Compound  System  Theory  Remark  Reaction barrier with respect to the adsorbed reactant [eV]  Apparent activation barrier relative to the separated reactants [eV]  ETS − E_products(ads) [eV]  Largest cumulative energy rise from any state to a later one on the reaction and desorption pathway [eV]
a-SiO2 with 4.1 F/nm²  etch step (*O)SiF3 + Cl2(g) → *OCl + SiClF3(g) (Cl2 breaking the last Si-O back bond; once the site has reacted with 2 HF), four-coordinate silicon site, initial bond distances 1.56, 1.57 and 1.57 Å to fluorine and 1.60 Å to oxygen, 1.45 nm² cell  rev-vdW-DF2//r2SCAN+rVV10  r2SCAN+rVV10 missed its lab check on barriers; a lower path may exist; one patch of a glass that a learned potential made; one site of one small amorphous model; the surface is metastable, as it has a lower form  2.79  2.62  1.18  2.79